At the LAK on r2SCAN geometries level, a Zn atom (bonded to 4 O at 1.98 to 2.10 Å) in amorphous InGaZnO4 (cooled at 3 K/ps) (defect-free, quenched sample 4) (remark: such values missed their lab check; a learned potential made the glass) shows a C_Q(⁶⁷Zn) of -23.3 MHz.